Calculated properties

At the DFT-LDA level, a sheet of tolbachite (CuCl2) (space group C2/m) (1 layer) shows a max. atomic spin moment ms of 0.460 μ_B.
According to AM05, LiFeTi₂O₆ (space group R3) (remark: not the ground state) has a max. atomic spin moment ms of 3.925 μ_B.
Measurements on RbMnCl3 (phase not stated) find an ordered moment of 3.9 μB (for Mn, 4.2 K, from (100)+(003)+(101) magnetic lines, neutron diffraction). At the r2SCAN+rVV10 level, RbMnCl3 (space group P4/mbm) (remark: not the ground state) shows a max. atomic spin moment ms of 4.550 μ_B.
At the BEEF-vdW level, FeIn₂Se₄ (space group I4̄) shows a max. atomic spin moment ms of 3.274 μ_B.